Calculated properties

monoclinic SrAu<sub>7</sub>In<sub>2</sub>Si<sub>2</sub> in C2/m was studied in r²SCAN, where its volume-specific absorption cross-section σ<sub>abs</sub>/V of a small sphere in H₂O (400–700 nm) equals 17 μm²/μm³ and its volume-specific absorption cross-section σ<sub>abs</sub>/V of a small sphere in H₂O (700–1350 nm) equals 4.4 μm²/μm³.
Within r²SCAN, orthorhombic Hf<sub>2</sub>GaGe<sub>3</sub> in Amm2 is found to have a volume-specific absorption cross-section σ<sub>abs</sub>/V of a small sphere in H₂O (400–700 nm) of 9.6 μm²/μm³ and a volume-specific absorption cross-section σ<sub>abs</sub>/V of a small sphere in H₂O (700–1350 nm) of 4.5 μm²/μm³.
hexagonal Y<sub>3</sub>Rh<sub>9</sub>Sn<sub>3</sub>Ge<sub>2</sub> in P-62m was studied in r²SCAN, where its volume-specific absorption cross-section σ<sub>abs</sub>/V of a small sphere in H₂O (400–700 nm) equals 16 μm²/μm³ and its volume-specific absorption cross-section σ<sub>abs</sub>/V of a small sphere in H₂O (700–1350 nm) equals 4.5 μm²/μm³.
Zr6Ti12O in R-3m was studied in r²SCAN, where its volume-specific absorption cross-section σ<sub>abs</sub>/V of a small sphere in H₂O (400–700 nm) equals 13 μm²/μm³ and its volume-specific absorption cross-section σ<sub>abs</sub>/V of a small sphere in H₂O (700–1350 nm) equals 3.8 μm²/μm³.